DFT results

Calculations on tetragonal LiAgF5 (I-4) with r²SCAN yield a luminous transmittance T_lum for a 10 nm thin film of 74 %.
With r2SCAN+rVV10, we obtain for orthorhombic RbZr2Se6 (Immm) a luminous transmittance T_lum for a 10 nm thin film of 55 %.
With r2SCAN+U+rVV10, we obtain for NiI2F2 (Cmmm) a luminous transmittance T_lum for a 10 nm thin film of 62 %.
With r2SCAN+rVV10, we obtain for rhombohedral InSbS2 (R-3m) a luminous transmittance T_lum for a 10 nm thin film of 38 %.